First-principles data

F diffusion along the Σ13 (31-40)[0001] symmetric tilt grain boundary in hcp Ru was studied in PBEsol (remark: the same calculation in r2SCAN missed its lab check), where its F–V pair migration energy along [0001] (Ru sites) equals 1.58 eV, its F–V pair migration energy along [5-720] (Ru sites) equals 1.80 eV, its interstitial F migration energy along [0001] equals 1.13 eV and its interstitial F migration energy along [5-720] equals 1.81 eV.